Simulation summary

PBEsol + dilute-defect thermodynamics gives trigonal Ni2Al3 (P-3m1) (0.2 at.% excess Ni) (remark: the same calculation in r2SCAN missed its lab check on diffusion in compounds; a lower path may exist) an effective activation energy for diffusion along c via the Al antisite-vacancy pair at 300 °C (formation + migration) of 5.08 eV, an effective activation energy for diffusion along c via the Ni antisite-vacancy pair at 300 °C (formation + migration) of 5.40 eV, a total effective activation energy along c for diffusion by vacancy pairs (divacancies) at 300 °C, formation plus migration of 4.72 eV and an Ea,eff for Ni_i-mediated diffusion along [001] at 300 °C (formation + migration) of 4.97 eV. RPBE + dilute-defect thermodynamics gives orthorhombic Cu3Al (Pmmn) (0.2 at.% excess Al, with the a axis shorter than b) (remark: the same calculation in r2SCAN missed its lab check on diffusion in compounds; a lower path may exist) an effective activation energy for diffusion along a via the Al antisite-vacancy pair at 300 °C (formation + migration) of 1.56 eV and an effective Ea of diffusion by the divacancy mechanism at 300 °C, a direction, sum of formation and migration energies of 2.97 eV.